crystal & symmetry & method & remark & result \\
\hline
elpasolite YNaCs$_{2}$F$_{6}$ & Fm$\bar{3}$m, cubic & r2SCAN & - & self-trapped hole (STH) binding energy 1.714 eV; depth of the hole polaron level 4.59 eV \\
Zn$_{4}$MgO$_{5}$ & P3m1, trigonal & r2SCAN & no self-trapped carrier was found & self-trapped hole (STH) binding energy 0.00 eV \\
ZnTl$_{2}$SiTe$_{4}$ & I$\bar{4}$2m, tetragonal & r2SCAN & no self-trapped carrier was found & self-trapped hole (STH) binding energy 0.00 eV \\
Sc4C3 & I-43d & r2SCAN & no self-trapped carrier was found & self-trapped hole (STH) binding energy 0.00 eV \\
ZnHf(BO3)2 & R-3 & r2SCAN+rVV10 & - & self-trapped hole (STH) binding energy 0.431 eV; depth of the hole polaron level 1.59 eV \\
AlI$_{3}$Cl$_{6}$ & P$\bar{1}$, triclinic & r2SCAN+rVV10 & - & self-trapped hole (STH) binding energy 0.182 eV; depth of the hole polaron level 0.39 eV \\
rutile SnO$_{2}$ & P4$_{2}$/mnm, tetragonal & r2SCAN & - & self-trapped hole (STH) binding energy 0.186 eV; depth of the hole polaron level 1.11 eV \\
SnZn$_{2}$SiN$_{4}$ & Pmn2$_{1}$, orthorhombic & r2SCAN & no self-trapped carrier was found & self-trapped hole (STH) binding energy 0.00 eV \\
MgLi$_{2}$F$_{4}$ & P4$_{1}$22, tetragonal & r2SCAN & - & self-trapped hole (STH) binding energy 2.16 eV; depth of the hole polaron level 5.31 eV; hole hopping activation energy E$_{a}$ 0.134 eV \\
Zn$_{5}$SeS$_{4}$ & I$\bar{4}$m2, tetragonal & r2SCAN & no self-trapped carrier was found & self-trapped hole (STH) binding energy 0.00 eV \\
GaSrAsO & P6$_{3}$mc, hexagonal & r2SCAN & no self-trapped carrier was found & self-trapped hole (STH) binding energy 0.00 eV \\
TaZn$_{2}$N$_{3}$ & Cmc2$_{1}$, orthorhombic & r2SCAN+rVV10 & no self-trapped carrier was found & self-trapped hole (STH) binding energy 0.00 eV \\
HfLiON & P4/mmm, tetragonal & r2SCAN+rVV10 & no self-trapped carrier was found & self-trapped hole (STH) binding energy 0.00 eV \\
NaAgO & I4/mmm & r2SCAN & no self-trapped carrier was found & self-trapped hole (STH) binding energy 0.00 eV \\
ZnO & - & r2SCAN & no self-trapped carrier was found & self-trapped hole (STH) binding energy 0.00 eV \\
CdBeGe$_{2}$As$_{4}$ & I$\bar{4}$, tetragonal & r2SCAN & no self-trapped carrier was found & self-trapped hole (STH) binding energy 0.00 eV \\
AgBiOTe & P4/nmm & r2SCAN+rVV10 & no self-trapped carrier was found & self-trapped hole (STH) binding energy 0.00 eV \\
Cu$_{2}$SrGeSe$_{4}$ & Ama2, orthorhombic & r2SCAN & no self-trapped carrier was found & self-trapped hole (STH) binding energy 0.00 eV \\
SnGa$_{4}$Sb$_{2}$Te & I$\bar{4}$, tetragonal & r2SCAN & no self-trapped carrier was found & self-trapped hole (STH) binding energy 0.00 eV \\
TiSnO4 & P-421m & r2SCAN & - & self-trapped hole (STH) binding energy 0.279 eV; depth of the hole polaron level 1.28 eV \\
double perovskite Ba2YSbO6 & Fm-3m & r2SCAN & - & self-trapped hole (STH) binding energy 0.37 eV; depth of the hole polaron level 1.51 eV \\
CuBaSeF & P4/nmm, tetragonal & r2SCAN & no self-trapped carrier was found & self-trapped hole (STH) binding energy 0.00 eV \\
Ba$_{3}$Si$_{6}$O$_{9}$N$_{4}$ & P3, trigonal & r2SCAN & - & self-trapped hole (STH) binding energy 0.64 eV; depth of the hole polaron level 1.63 eV \\
HfMgO$_{3}$ & R$\bar{3}$, rhombohedral & r2SCAN & - & self-trapped hole (STH) binding energy 0.795 eV; depth of the hole polaron level 2.16 eV \\